We ran LDA on monoclinic Mo3TaW3 [Cm] (remark: doubtful: it includes the strain energy of another functional's geometry) and found that its formation energy from the elements is 0.0 eV atom⁻¹.